DFT results

At the transition-state theory on ωB97M-V//r2SCAN+rVV10 (no better than guessing on published processes) level, the initial uptake of SiH3(NSi2H6) with no inhibitor on Si(100)-(2×1), with one H on each dimer atom versus amorphous Si3N4 with 4.3 NH2 and 4.3 NH per nm² (p_precursor = 10 Pa) (remark: r2SCAN+rVV10 missed its lab check on sticking probabilities; first steps on ideal surfaces, not a film's selectivity; one patch of a glass that a learned potential made; the slab has a lower form; this approach missed its lab check on selectivity; uptake on Si3N4 may be too low) shows a log₁₀[r_uptake(H-terminated Si)/r_uptake(Si3N4)] at 150 °C of -11.1, a log₁₀[r_uptake(H-terminated Si)/r_uptake(Si3N4)] at 250 °C of -9.1 and a log₁₀[r_uptake(H-terminated Si)/r_uptake(Si3N4)] at 350 °C of -7.8.